## hydroxylated wurtzite ZnO(0001) (5.6 bridging OH/nm²), surface O atom (bonded to 2 Zn, and to Ga of the adsorbate; 0.2 Å above the adsorbate-free surface's top heavy atom) beside the adsorbed product of the step O-H* + GaCl3 → O-GaCl2* + HCl, adsorption density 0.92 nm⁻²
r2SCAN+rVV10 results
remark: the slab has an unscreened polarization field; the product may have lower forms
shortest bond length O-Zn: 1.97 Å
longest bond length O-Zn: 2.21 Å
bond length O-Ga (to the adsorbate): 1.77 Å